revPBE run on Fe2MnNiB2 (Fmm2) finished: mean density of states in a window of roughly ±0.2 eV centred on EF = 0.597 states/eV per atom, spin polarization around the Fermi energy = 7.85 %, maximum site-projected spin moment = 2.329 μB
PBEsol run on NbWTe4, ultrathin sheet finished: mean density of states in a window of roughly ±0.2 eV centred on EF = 0.675 states/eV per atom
PBE run on InTaO2S2 (Cmmm) (remark: doubtful) finished: mean density of states in a window of roughly ±0.2 eV centred on EF = 0.169 states/eV per atom
WC run on MgCu2TiO4 (P-6m2) (remark: doubtful) finished: mean density of states in a window of roughly ±0.2 eV centred on EF = 0.497 states/eV per atom, maximum site-projected spin moment = 0.006 μB
r²SCAN+rVV10 run on IrCoSi2 (Pmn21), on the lattice of IrPtSi2 finished: mean density of states in a window of roughly ±0.2 eV centred on EF = 0.758 states/eV per atom
SCAN run on CaLa2HfZn4 (R-3m), -1% uniaxial strain along [0001] finished: mean density of states in a window of roughly ±0.2 eV centred on EF = 0.914 states/eV per atom
PBEsol run on TlGaBi2 (P4/mmm), -1.6% uniaxial deformation along [100] finished: mean density of states in a window of roughly ±0.2 eV centred on EF = 0.455 states/eV per atom, uniaxial normal stress (compression negative) = 0.135 GPa
PBE run on Ti2Ga (P6_3/mmc), +2% uniaxial deformation along [11-20] finished: mean density of states in a window of roughly ±0.2 eV centred on EF = 1.219 states/eV per atom, ΔE vs. the undeformed cell = 3.127 meV atom⁻¹, uniaxial normal stress (compression negative) = 3.178 GPa